* a-HfO$_{2}$ with OH coverage of 6.7 nm⁻², surface Hf atom (bonded to 6 O, and to Cl of the adsorbate; 1.3 Å below the adsorbate-free surface's top heavy atom) beside reacted GeCl4 (split into Cl3Ge (on O) and Cl (on Hf)), coverage 0.84 per nm²: PBEsol ΔSCF on r²SCAN+rVV10 geometries (remark: its lab check passed, but had no case like this; one small patch, and a learned potential made the glass; its calibration, in a metal, may not carry over; other products may be lower; less sure for a transition metal in a compound) Hf 4f7/2 binding energy (referenced to the vacuum level of the adsorbate-free surface, calibrated to one measured line) 20.99 eV